[HSE06] Sn2CdMgP4 (space group I-4, tetragonal), (110) slab, terminated by CdSnP2 over MgSnP2, from the bulk band edges: conduction band minimum below the vacuum level = 4.10 eV
[r²SCAN+rVV10] AgNbO7Se2 (space group Cmcm, orthorhombic), (110) slab, terminated by O over half a layer of Ag, Se and 3 O, from the bulk band edges: conduction band minimum below the vacuum level = 4.32 eV
[r²SCAN] ScY3O6 (space group Cmc21, orthorhombic), (100) slab, terminated by Y over 2 O, from the bulk band edges: conduction band minimum below the vacuum level = -0.36 eV
[r²SCAN] Zr3SiO8 (space group I-42m, tetragonal), (001) slab, terminated by 2 O over 2 Zr, from the bulk band edges: conduction band minimum below the vacuum level = 3.43 eV
[r²SCAN+rVV10] vacancy-ordered double perovskite Cs2TeCl6, (111) slab, terminated by CsCl3 over Te, from the bulk band edges: conduction band minimum below the vacuum level = 3.38 eV
[HSE06] defect chalcopyrite Ga2ZnSe4, (110) slab, terminated by half a layer of GaSe2 over Se, from the bulk band edges: conduction band minimum below the vacuum level = 4.29 eV
[r²SCAN] NASICON-type AgTi2P3O12, (11-20) slab, terminated by 4 O over P and 2 P, from the bulk band edges: conduction band minimum below the vacuum level = 6.62 eV
[r²SCAN+rVV10] BiInS (space group C2/m), (100) surface, ending in S over Bi, from the bulk band edges: conduction band minimum below the vacuum level = 4.14 eV
[HSE06] AlAgSeS (space group I212121, orthorhombic), (110) slab, terminated by Se over AgAl, from the bulk band edges: conduction band minimum below the vacuum level = 3.95 eV
[HSE06] PrSc3(BO3)4 (space group C2/c), (10-2) surface, ending in half a plane of B4O12 over PrSc3, from the bulk band edges (remark: 4f levels left out): conduction band minimum below the vacuum level = 2.21 eV
[HSE06] In2GeS4 (space group C2/m), (110) surface, ending in half a plane of Ge over S, from the bulk band edges: conduction band minimum below the vacuum level = 4.24 eV
[HSE06] MgZn2N2 (space group P-3m1), (01-11) surface, ending in N over MgZn2, from the bulk band edges: conduction band minimum below the vacuum level = 1.89 eV
[r²SCAN] WZn3N4 (space group Pmn21, orthorhombic), (001) slab, terminated by N over Zn3W, from the bulk band edges: conduction band minimum below the vacuum level = 4.75 eV
[r²SCAN+rVV10] Zn4Te3Se (space group P-43m), (100) surface, ending in half a plane of Zn over TeSe, from the bulk band edges: conduction band minimum below the vacuum level = 3.69 eV
[HSE06] FeCuLuBaO5 (space group P4mm, tetragonal), (103) slab, terminated by O over Cu, half a layer of O and LuO, from the bulk band edges: conduction band minimum below the vacuum level = 3.72 eV
[HSE06] Mg2ZnO3 (space group P-3m1), (10-10) surface, ending in O (out of MgO) over Mg (out of MgO) and ZnO, from the bulk band edges: conduction band minimum below the vacuum level = 3.88 eV
[r²SCAN+rVV10] sulvanite NbCu3Te4, (110) slab, terminated by half a layer of Cu2Te2 over CuNbTe2, from the bulk band edges: conduction band minimum below the vacuum level = 3.56 eV
[r²SCAN+rVV10] Ba3OS2 (space group P-3m1, trigonal), (10-11) slab, terminated by half a layer of O over Ba, from the bulk band edges: conduction band minimum below the vacuum level = 1.90 eV
[r²SCAN] cubic K2SiF6 (space group Fm-3m, cubic), (110) slab, terminated by 2 F over K2SiF2, from the bulk band edges: conduction band minimum below the vacuum level = 0.51 eV
[r²SCAN+U] Sr3MnSi2O8 (space group P-3m1), (11-20) surface, ending in 2 O over Sr3MnSi2O4, from the bulk band edges: conduction band minimum below the vacuum level = 1.26 eV
[HSE06] AlFeLa2O6 (space group R-3, rhombohedral), (10-11) slab, terminated by O over half a layer of Al and LaO, from the bulk band edges: conduction band minimum below the vacuum level = 3.31 eV
[r²SCAN+rVV10] CdSb2 (space group Pna21, orthorhombic), (110) slab, terminated by Cd over CdSb2, from the bulk band edges: conduction band minimum below the vacuum level = 3.70 eV
[HSE06] Ca3SiO (space group Pnma), (100) surface, ending in Ca over CaSiO, from the bulk band edges (remark: The ionisation energy lies outside the usual range, so it may be wrong): conduction band minimum below the vacuum level = 1.18 eV
[r²SCAN+rVV10] C5H16Cl2MgO9P2 (space group P-1, triclinic), (001) slab, terminated by H over half a layer of H and H, from the bulk band edges: conduction band minimum below the vacuum level = 1.53 eV
[r²SCAN] Gd11Y5O24 (space group C2), (110) surface, ending in YO3 over 2 Gd, from the bulk band edges: conduction band minimum below the vacuum level = 0.70 eV
[HSE06] Mg3HgS4 (space group P-43m), (100) surface, ending in Hg (out of MgHg) over 2 S, from the bulk band edges: conduction band minimum below the vacuum level = 3.89 eV
[HSE06] GaInNiF6 (space group P312, trigonal), (11-22) slab, terminated by F over NiInGaF4, from the bulk band edges: conduction band minimum below the vacuum level = 2.52 eV
[HSE06] beta-SnB4O7, (100) slab, terminated by half a layer of SnO over B, from the bulk band edges: conduction band minimum below the vacuum level = 1.24 eV
[HSE06] AlAgTeSe (space group Cc, monoclinic), (110) slab, terminated by Ag over Te, from the bulk band edges: conduction band minimum below the vacuum level = 3.62 eV
[HSE06] AgAlGeO4 (space group I-4), (112) surface, ending in half a plane of O over 2 O and AgAlGe, from the bulk band edges: conduction band minimum below the vacuum level = 4.78 eV
[r²SCAN] CaGeP2O8 (space group C2/c, monoclinic), (311) slab, terminated by O over half a layer of O and O, from the bulk band edges: conduction band minimum below the vacuum level = 3.40 eV
[r²SCAN] Ir3Si5 (space group P21/c, monoclinic), (010) slab, terminated by half a layer of Ir2Si2 over Si, 2 Ir, Si, Si, 2 Si, 2 Ir, Si, Si, Ir, 2 Si, 2 Si, Ir, Si, Si, 2 Ir, 2 Si, Si, Si, 2 Ir, Si, Ir2Si2 and Si, from the bulk band edges: conduction band minimum below the vacuum level = 3.73 eV